| Compound | Space group | System | measured | Theory | Result |
|---|---|---|---|---|---|
| Eu2ZnO3 | C2/c | - | - | PBE+U | magnetic moment 2.33 μB/atom |
| Co2NiSi6 | P-3m1 | - | - | DFT (PBE) | density of states within about 0.2 eV of the Fermi energy 0.234 states/eV per atom |
| ordered MoSe1.5Te0.5 | P3m1 | uniaxial [0001] strain of +1.5%, laterally clamped | - | PBE+D3(BJ) | nearest-neighbor distance averaged over all atoms 2.564 Å; shortest Te nearest-neighbour distance 2.706 Å; distance from tellurium to the furthest atom in its first coordination sphere 2.706 Å |
| SnSe | Fm-3m | on the lattice of PbSe | unstrained SnSe (Pnma): Poisson's ratio = 0.37 (ultrasonic pulse echo); unstrained SnSe (α, Pnma): shear modulus = 16 GPa, Young's modulus = 39 GPa | PW91 | Hill shear modulus 24.55 GPa; aggregate Young's modulus Y (VRH) 59.91 GPa; elastic modulus C11 90.54 GPa; elastic modulus C12 8.23 GPa; elastic modulus C44 17.14 GPa; VRH Poisson's ratio 0.220 |
| LaCeO3 | P3m1 | +2.4% biaxial strain parallel to (0001), zero out-of-plane strain | - | PBEsol+D3(BJ) | magnetic moment 0.20 μB/atom |
| Hf2Sn2SeS7 | P1 | +1% biaxial strain in the (001) plane | - | PET-MAD-S 1.6 (machine-learned potential) | cell volume per atom 21.1 A^3/atom |
| HfVO4 | Pmc2_1 | uniaxial [001] strain of +1%, laterally clamped | - | DFT-LDA | magnetic moment 0.14 μB/atom |
| EuMn4Al8 | I4/mmm | - | - | PBE+U | formation energy per atom -0.25 eV/atom |